{"formula": "trigonal AlGe2MgY", "sg": "P3m1", "xc": "HSE06", "N(E) within ~0.4 eV of EF [states/eV per atom]": 0.112}
{"formula": "monoclinic As2Mn3O2Sr2", "sg": "C2/m", "case": "antimony on the arsenic site, on 1 of 8 sublattice sites", "xc": "r²SCAN", "N(E) within ~0.4 eV of EF [states/eV per atom]": 0.321, "near-EF spin polarization [%]": -9.42, "total magnetic moment per cell [μ_B]": 54.67, "max. atomic spin moment ms [μ_B]": 4.265}
{"formula": "CaAg6In6", "sg": "C2/m", "case": "neutral C interstitial, 26-atom cell", "xc": "HSE06", "N(E) within ~0.4 eV of EF [states/eV per atom]": 0.274}
{"formula": "SrCa2Au", "sg": "Pnma", "xc": "r²SCAN", "N(E) within ~0.4 eV of EF [states/eV per atom]": 0.877}
{"formula": "Sc3NiGa2Al3", "sg": "P31m", "xc": "PBEsol", "N(E) within ~0.4 eV of EF [states/eV per atom]": 0.338}
{"formula": "hexagonal In3Ru2Sc3", "sg": "P-62m", "case": "cadmium on the indium site, on 1 of 9 sublattice sites", "xc": "r²SCAN", "N(E) within ~0.4 eV of EF [states/eV per atom]": 0.653}
{"formula": "RhPt5In2", "sg": "Pbam", "case": "neutral Pt vacancy (site 3 of 3), 32-atom cell", "xc": "HSE06", "N(E) within ~0.4 eV of EF [states/eV per atom]": 0.571}
{"formula": "trigonal NiS6Ti3", "sg": "P-31c", "case": "zirconium on the titanium site (site 2 of 2), on 1 of 12 sublattice sites", "xc": "PBEsol", "N(E) within ~0.4 eV of EF [states/eV per atom]": 0.432}
{"formula": "Zr5Ni4Al", "sg": "P4/m", "case": "Nb substituting for Zr (4-fold site), 1 in 15", "xc": "r2SCAN+rVV10", "N(E) within ~0.4 eV of EF [states/eV per atom]": 0.731}
{"formula": "cubic La4Rh3", "sg": "I-43d", "case": "neutral rhodium-site vacancy, 28-site supercell", "xc": "PBEsol", "remark": "doubtful: the average over energy may be far from the value at the Fermi level itself, and can even change the other way", "N(E) within ~0.4 eV of EF [states/eV per atom]": 0.635}
{"formula": "cubic HfMoRhZr", "sg": "F-43m", "case": "neutral zirconium-site vacancy, 32-site supercell", "xc": "r²SCAN", "N(E) within ~0.4 eV of EF [states/eV per atom]": 0.881}
{"formula": "monoclinic As3Ga2In4Sb3", "sg": "Pm", "xc": "r2SCAN+SOC", "N(E) within ~0.4 eV of EF [states/eV per atom]": 0.046}